DFT results

Task: estimate the r2SCAN result for the (0001) surface of HfRuSi in P-62m (Hf₃Si termination above Ru₃Si₂ and, on the other side, Ru₃Si₂ termination above Hf₃Si).
Answer: avg. surface energy γ_s 2.79 J/m² and mean surface stress (f_xx + f_yy)/2 (tension positive) 2.0 N/m

Task: estimate the r2SCAN result for the (001) surface of BeZnSn2As4 in I-42m (ending in half a plane of BeZn over 2 As).
Answer: avg. surface energy γ_s 0.84 J/m² and mean surface stress (f_xx + f_yy)/2 (tension positive) 0.3 N/m

Task: estimate the r2SCAN result for the (100) surface of PuSn3 in Pm-3m (ending in PuSn over 2 Sn and, on the other side, ending in 2 Sn over PuSn).
Answer: avg. surface energy γ_s 0.79 J/m² and mean surface stress (f_xx + f_yy)/2 (tension positive) 1.3 N/m

Q: What does r2SCAN give for the (101) surface of Sc₅Si₂Te in I4/mcm (Sc termination above Sc and Si and, on the other side, Sc termination above Si)?
A: The avg. surface energy γ_s is 1.34 J/m² and the mean surface stress (f_xx + f_yy)/2 (tension positive) is 0.7 N/m.

Task: estimate the r2SCAN result for the (110) surface of GaIn₄Zn in I422 (2 In termination above In and, on the other side, In termination above ZnGa).
Answer: avg. surface energy γ_s 0.40 J/m² and mean surface stress (f_xx + f_yy)/2 (tension positive) 1.0 N/m

Task: estimate the r2SCAN result for the (100) surface of CaNb3O8 in Cm (ending in half a plane of Ca over O).
Answer: avg. surface energy γ_s 0.99 J/m² and mean surface stress (f_xx + f_yy)/2 (tension positive) 2.6 N/m

Task: estimate the r2SCAN result for the (001) surface of BPt₃Y in P4mm (2 Pt termination above B and, on the other side, Pt termination above Y).
Answer: avg. surface energy γ_s 1.44 J/m² and mean surface stress (f_xx + f_yy)/2 (tension positive) 2.8 N/m

Task: estimate the r2SCAN result for the (001) surface of CoMn₄O₈ in C2/m (4 O termination above CoMn₃ and, on the other side, Mn termination above 4 O).
Answer: avg. surface energy γ_s 0.89 J/m² and mean surface stress (f_xx + f_yy)/2 (tension positive) 0.7 N/m

Q: What does r2SCAN+rVV10 give for the (101) surface of La₂Te in I4/mmm (half a plane of La termination above La and La and, on the other side, half a plane of La termination above Te)?
A: The avg. surface energy γ_s is 0.97 J/m² and the mean surface stress (f_xx + f_yy)/2 (tension positive) is 1.1 N/m.

Task: estimate the r2SCAN result for the (10-10) surface of GaMgNd in P-62m (Mg termination above Ga and, on the other side, GaMgNd termination above Mg).
Answer: avg. surface energy γ_s 1.26 J/m² and mean surface stress (f_xx + f_yy)/2 (tension positive) 0.5 N/m

Q: What does r2SCAN give for the (01-12) surface of Nb2Zn3Al in R-3m (ending in half a plane of Nb over 2 Zn and, on the other side, ending in half a plane of Nb over ZnAl)?
A: The avg. surface energy γ_s is 2.19 J/m² and the mean surface stress (f_xx + f_yy)/2 (tension positive) is 1.5 N/m.

Task: estimate the r2SCAN result for the (101) surface of Al₂CaGa₂ in I4/mmm (Ca termination above Al and, on the other side, Al termination above Ga).
Answer: avg. surface energy γ_s 0.94 J/m² and mean surface stress (f_xx + f_yy)/2 (tension positive) 0.8 N/m

Task: estimate the r2SCAN result for the (100) surface of In₃Ir in P4₂/mnm (2 In termination above IrIn₂ and, on the other side, IrIn₂ termination above IrIn₂).
Answer: avg. surface energy γ_s 0.88 J/m² and mean surface stress (f_xx + f_yy)/2 (tension positive) 1.7 N/m

Q: What does r2SCAN+rVV10 give for the (110) surface of Mg2HgZnSe4 in I-42m (ending in HgZnSe2 over Se and, on the other side, ending in Se over 2 Mg)?
A: The avg. surface energy γ_s is 0.52 J/m² and the mean surface stress (f_xx + f_yy)/2 (tension positive) is 0.3 N/m.

Task: estimate the r2SCAN+rVV10 result for the (10-11) surface of ordered Ba₀.₅Sr₀.₅Te₀.₅Se₀.₅ in R3m (half a plane of Te termination above Ba and, on the other side, half a plane of Te termination above Sr).
Answer: avg. surface energy γ_s 0.73 J/m², position of filled surface states above the valence band edge 0.37 eV and mean surface stress (f_xx + f_yy)/2 (tension positive) 0.2 N/m

Task: estimate the r2SCAN result for the (10-10) surface of LaPd₅ in P6/mmm (Pd termination above 2 Pd and, on the other side, LaPd termination above Pd).
Answer: avg. surface energy γ_s 1.46 J/m² and mean surface stress (f_xx + f_yy)/2 (tension positive) 0.7 N/m

Task: estimate the r2SCAN result for the (111) surface of Fe₄ScTi in F-43m (3 Fe termination above Ti and, on the other side, Sc termination above Fe).
Answer: avg. surface energy γ_s 2.33 J/m² and mean surface stress (f_xx + f_yy)/2 (tension positive) 1.3 N/m

Task: estimate the r2SCAN result for the (111) surface of full-Heusler Fe₂SiTi (Fe termination above Si and, on the other side, Ti termination above Fe).
Answer: avg. surface energy γ_s 3.51 J/m² and mean surface stress (f_xx + f_yy)/2 (tension positive) 3.5 N/m

Task: estimate the r2SCAN result for the (01-12) surface of 21R-CSi (Si termination above C, Si, C and Si and, on the other side, C termination above Si and C).
Answer: avg. surface energy γ_s 3.56 J/m² and mean surface stress (f_xx + f_yy)/2 (tension positive) -0.6 N/m
As measured, CSi (phase not stated) has a mean surface energy of 2.8 J/m² (ceramic).

Task: estimate the r2SCAN+U result for the (001) surface of alpha-MnMoO4-type CrVO4 in C2/m (ending in 2 O over Cr (out of CrO) and 2 O and, on the other side, ending in O (out of CrO) over V).
Answer: avg. surface energy γ_s 0.88 J/m², position of filled surface states above the valence band edge 0.36 eV, E_CBM − E_SS (lowest unoccupied surface state) 0.42 eV and mean surface stress (f_xx + f_yy)/2 (tension positive) 0.7 N/m

Q: What does r2SCAN+rVV10 give for the (001) surface of In4GeSb2Te in I-42m (ending in half a plane of In over GeTe and, on the other side, ending in half a plane of In over 2 Sb)?
A: The avg. surface energy γ_s is 0.68 J/m² and the mean surface stress (f_xx + f_yy)/2 (tension positive) is 0.4 N/m.

Q: What does r2SCAN give for the (10-10) surface of CsNO3 in P31 (ending in O over O and O and, on the other side, ending in O over O, O and 2 N)?
A: The avg. surface energy γ_s is 0.17 J/m², the position of filled surface states above the valence band edge is 0.40 eV and the mean surface stress (f_xx + f_yy)/2 (tension positive) is 0.1 N/m.

Q: What does r2SCAN give for the (211) surface of skutterudite NiSb₃ (Ni₂Sb₂ termination above 2 Sb and, on the other side, 2 Sb termination above Sb)?
A: The avg. surface energy γ_s is 0.67 J/m² and the mean surface stress (f_xx + f_yy)/2 (tension positive) is 1.0 N/m.

Task: estimate the r2SCAN result for the (10-11) surface of MoRu₇ in P-6m2 (2 Ru termination above 2 Ru and MoRu and, on the other side, 2 Ru termination above MoRu).
Answer: avg. surface energy γ_s 3.28 J/m² and mean surface stress (f_xx + f_yy)/2 (tension positive) 3.7 N/m